Simulation summary

Task: estimate the GGA-PBEsol result for LaInF6 (#148) (remark: doubtful).
Answer: directionally averaged hole effective mass (harmonic mean) 1.516 m0

Q: What does HSE give for RbCsAg3AuSb2 (Cm) (remark: doubtful)?
A: The directionally averaged hole effective mass (harmonic mean) is 0.437 m0.

Q: What does TPSS give for LiAgCdSiSe3Te (P1)?
A: The directionally averaged hole effective mass (harmonic mean) is 0.899 m0.

Q: What does mTASK give for CsAuHgTe2 (#67)?
A: The directionally averaged hole effective mass (harmonic mean) is 0.648 m0.

Q: What does PBEsol+D3(BJ) give for CsSr2O6I (#148)?
A: The directionally averaged hole effective mass (harmonic mean) is 2.771 m0, the G_Hill is 25.07 GPa, the aggregate Young's modulus Y (VRH) is 65.95 GPa, the c11 is 119.3 GPa and the c12 is 59.47 GPa.

Q: What does LDA give for Mg3GeC2N6 (#12)?
A: The directionally averaged hole effective mass (harmonic mean) is 1.045 m0, the G_Hill is 29.58 GPa, the aggregate Young's modulus Y (VRH) is 80.06 GPa, the highest Γ-point phonon frequency of the simulation cell is 2090 cm-1, the Poisson's ratio ν_H in the Hill approximation is 0.353 and the polycrystalline P-wave velocity is 6.456 km/s.

Task: estimate the GGA-PBEsol result for LiAlS2 (#156).
Answer: directionally averaged hole effective mass (harmonic mean) 0.821 m0, G_Hill 17.51 GPa, aggregate Young's modulus Y (VRH) 48.10 GPa, c11 137.3 GPa and c12 43.91 GPa

Task: estimate the LDA result for Cs2NaAlBr5F (I4mm).
Answer: directionally averaged hole effective mass (harmonic mean) 0.846 m0

Q: What does r²SCAN give for KNaSn2Cl6 (#146)?
A: The directionally averaged hole effective mass (harmonic mean) is 1.229 m0.

Q: What does GGA-PBEsol give for Cs2MgBr4 (#139) (remark: doubtful)?
A: The directionally averaged hole effective mass (harmonic mean) is 1.502 m0.

Task: estimate the r2SCAN+D3(BJ) result for SbGaSO6 (#149).
Answer: directionally averaged hole effective mass (harmonic mean) 0.466 m0

Q: What does SOGGA give for SnTaAsO6 (#149)?
A: The directionally averaged hole effective mass (harmonic mean) is 1.367 m0.

Q: What does HSE give for Ca2S3O3 (#5)?
A: The directionally averaged hole effective mass (harmonic mean) is 0.974 m0.

Task: estimate the MS0 result for K3Mg2F7 (I4/mmm).
Answer: directionally averaged hole effective mass (harmonic mean) 3.654 m0

Q: What does r2SCAN+D4 give for Ca2InPN4 (#31)?
A: The directionally averaged hole effective mass (harmonic mean) is 2.137 m0.

Q: What does r²SCAN give for AgAuAl2Se4 (I-4)?
A: The directionally averaged hole effective mass (harmonic mean) is 0.422 m0.

Task: estimate the SCAN result for CsRbHgTe (#216).
Answer: directionally averaged hole effective mass (harmonic mean) 0.960 m0

Q: What does WC give for CsBeAs (#129)?
A: The directionally averaged hole effective mass (harmonic mean) is 0.209 m0, the G_Hill is 11.03 GPa, the aggregate Young's modulus Y (VRH) is 24.22 GPa, the relative energy vs. the C2/m polymorph is 95.52 meV per atom and the Poisson's ratio ν_H in the Hill approximation is 0.098.

Q: What does TASK give for ZnCd3STe3 (#156)?
A: The directionally averaged hole effective mass (harmonic mean) is 0.343 m0.

Task: estimate the LDA result for ScGe2NbO6 (#38).
Answer: directionally averaged hole effective mass (harmonic mean) 0.770 m0

Task: estimate the r²SCAN result for Al8P3As4Sb (#6).
Answer: directionally averaged hole effective mass (harmonic mean) 0.319 m0 and highest Γ-point phonon frequency of the simulation cell 446.5 cm-1

Task: estimate the GGA-PBEsol result for ScNbO4 (#12) (remark: doubtful).
Answer: directionally averaged hole effective mass (harmonic mean) 5.742 m0

Q: What does WC give for CaPbTe2 (#123) (remark: doubtful)?
A: The directionally averaged hole effective mass (harmonic mean) is 0.133 m0.

Task: estimate the GGA-PBEsol result for half-Heusler HfPtGe (F-43m).
Answer: directionally averaged hole effective mass (harmonic mean) 0.326 m0, G_Hill 66.36 GPa, aggregate Young's modulus Y (VRH) 175.7 GPa, c11 229.1 GPa and c12 135.2 GPa

Q: What does PBEsol+D3(BJ) give for InGa4P2As3 (#160)?
A: The directionally averaged hole effective mass (harmonic mean) is 0.089 m0.

Task: estimate the GGA-PBEsol result for CsKAgSb (Ama2) (remark: doubtful).
Answer: directionally averaged hole effective mass (harmonic mean) 2.731 m0

Task: estimate the r²SCAN result for Rb2AgInI4 (#10) (remark: doubtful).
Answer: directionally averaged hole effective mass (harmonic mean) 1.063 m0

Task: estimate the r²SCAN result for Mg4ZnHgO6 (#12) (remark: doubtful).
Answer: directionally averaged hole effective mass (harmonic mean) 1.335 m0

Task: estimate the r²SCAN result for AlYO3 (R-3).
Answer: directionally averaged hole effective mass (harmonic mean) 1.706 m0

Task: estimate the r2SCAN+D4 result for InAl2Se3 (#12).
Answer: directionally averaged hole effective mass (harmonic mean) 0.945 m0

Q: What does r²SCAN give for PbCaF4 (#141)?
A: The directionally averaged hole effective mass (harmonic mean) is 2.946 m0.

Q: What does r2SCAN+D4 give for LiH2I (#11) (remark: doubtful)?
A: The directionally averaged hole effective mass (harmonic mean) is 0.766 m0.